gas-phase dipolar dissociation e⁻ + Ge(SiH₃) → Ge⁺ + SiH₃⁻ + e⁻; CCSD(T)//ωB97X-D3(BJ) (remark: not checked against measurements); thermochemical reaction threshold ΔE(0 K) 8.72 eV
reaction CCl₂(g) + e⁻ → CCl⁺(g) + Cl(g) + 2e⁻; PBE0-D3(BJ)//ωB97X-D3(BJ); thermochemical reaction threshold ΔE(0 K) 12.43 eV
the gas-phase dissociative ionization e⁻ + WO(NH2)2 → WO(NH2)⁺ + NH2 + 2 e⁻; ωB97M-V//ωB97X-D3(BJ) (remark: not checked against measurements; a ground state's spin is unsure); thermochemical reaction threshold ΔE(0 K) 12.36 eV
the gas-phase dissociative ionization e⁻ + MoO2EtCl → MoO2Et⁺ + Cl + 2 e⁻; CCSD(T)//ωB97X-D3(BJ) (remark: not checked against measurements; some of this molecule's thresholds have a large triples correction); thermochemical reaction threshold ΔE(0 K) 12.47 eV
gas-phase dissociative ionization e⁻ + SnF4(NHMe2) → SnF4⁺ + HNMe2 + 2 e⁻; B2GP-PLYP-D3(BJ)//ωB97X-D3(BJ) (remark: not checked against measurements); thermochemical reaction threshold ΔE(0 K) 15.73 eV
the gas-phase dissociative ionization e⁻ + B(NH3) → B + NH3⁺ + 2 e⁻; ωB97M-V//ωB97X-D3(BJ) (remark: not checked against measurements; the neutral has a lower form); thermochemical reaction threshold ΔE(0 K) 10.66 eV
Cl⁻ production by DEA to gas-phase PCl₂ with PCl as the neutral fragment; CCSD(T)//ωB97X-D3(BJ) (remark: not checked against measurements); thermochemical reaction threshold ΔE(0 K) -0.30 eV
gas-phase negative ion formation via e⁻ + InHCl → InH⁻ + Cl; ωB97M-V//ωB97X-D3(BJ) (remark: not checked against measurements); thermochemical reaction threshold ΔE(0 K) 2.45 eV
e + SiCl₂(CO) → CO + SiCl₂+ + 2e (dissociative ionization, gas phase); ωB97M-V//ωB97X-D3(BJ) (remark: not checked against measurements); thermochemical reaction threshold ΔE(0 K) 9.68 eV
gas-phase EI fragmentation TeO₂Br₂ + e⁻ → [TeO₂Br]⁺ (rearrangement ion) + Br + 2e⁻; PBE0-D3(BJ)//ωB97X-D3(BJ) (remark: not checked against measurements); thermochemical reaction threshold ΔE(0 K) 11.16 eV
Cl⁻ production by DEA to gas-phase CoHCl₂ with CoHCl as the neutral fragment; B2GP-PLYP-D3(BJ)//ωB97X-D3(BJ) (remark: not checked against measurements; spin-contaminated); thermochemical reaction threshold ΔE(0 K) -1.15 eV
the gas-phase dissociative electron attachment e⁻ + HfCl2(OEt) → HfCl2 + OEt⁻; CCSD(T)//ωB97X-D3(BJ) (remark: not checked against measurements; spin-contaminated); thermochemical reaction threshold ΔE(0 K) 3.63 eV
gas-phase dissociative electron attachment e⁻ + Si(vinyl)Cl3 → Si(vinyl)Cl2 + Cl⁻; PBE0-D3(BJ)//ωB97X-D3(BJ) (remark: not checked against measurements); thermochemical reaction threshold ΔE(0 K) 1.10 eV
gas-phase ion-pair formation e⁻ + IrMe2 → IrMe⁺ + CH3⁻ + e⁻; CCSD(T)//ωB97X-D3(BJ) (remark: not checked against measurements); thermochemical reaction threshold ΔE(0 K) 10.88 eV
H⁻ production by DEA to gas-phase CH₂ClI with CHClI as the neutral fragment; PBE0-D3(BJ)//ωB97X-D3(BJ) (remark: not checked against measurements); thermochemical reaction threshold ΔE(0 K) 3.32 eV
gas-phase negative ion formation via e⁻ + SiF₂ClI → SiF₂Cl⁻ + I; CCSD(T)//ωB97X-D3(BJ) (remark: not checked against measurements); thermochemical reaction threshold ΔE(0 K) 0.64 eV